First-principles data

compound	space group	theory	result
Rb2TmYSe4	P2/m	r2SCAN+rVV10	volume 29.7 Å^3/atom
MgTiCo2	P4/mmm	r²SCAN	volume 13.2 Å^3/atom
SrNi2Ir	R3m	r²SCAN	lightness (L*) 79; a* 1; CIELAB yellow-blue coordinate b* 3; metric chroma C*ab 4
UNp2O6	Immm	r2SCAN+U	computed band-gap energy 0.66 eV